We ran r²SCAN on ordered Hf$_{0.5}$Ti$_{0.5}$Si in #26 and found that its density of states within about 0.2 eV of the Fermi level is 0.242 states/eV per atom.
When intermetallic Fe$_{3}$Rh$_{2}$Co$_{3}$Ga$_{2}$ in #99 is calculated with RPBE, the density of states within about 0.2 eV of the Fermi level is 0.473 states/eV per atom, the spin polarisation near the Fermi level is -34.38 % and the largest spin moment on one atom is 3.084 μB.
We ran LDA on BiSbO$_{2}$Te$_{2}$ in #65 and found that its density of states within about 0.2 eV of the Fermi level is 0.366 states/eV per atom.
We ran rev-vdW-DF2 on alpha-Sn (remark: doubtful) and found that its density of states within about 0.2 eV of the Fermi level is 0.087 states/eV per atom.
We ran PBEsol on intermetallic TiMo in #166 (at a pressure of 3 GPa) and found that its density of states within about 0.2 eV of the Fermi level is 1.246 states/eV per atom and its mean Fermi velocity is 4.302 10⁵ m/s.
We ran PBE+D3(BJ) on tantalum platinum selenide (TaPtSe$_{4}$) in #10 (at the lattice parameters of TaPtS$_{4}$) and found that its density of states within about 0.2 eV of the Fermi level is 0.613 states/eV per atom.
We ran LDA on intermetallic Nb$_{2}$W$_{2}$Mo in #139 (under biaxial strain of +4.5% in the (001) plane) and found that its density of states within about 0.2 eV of the Fermi level is 0.595 states/eV per atom, its energy relative to the unstrained cell is 92.13 meV/atom and its mean in-plane stress, positive in tension is 19.22 GPa.
We ran SCAN on hafnium vanadium tungsten silicide (HfVW$_{2}$Si$_{4}$) in #25 and found that its density of states within about 0.2 eV of the Fermi level is 0.515 states/eV per atom.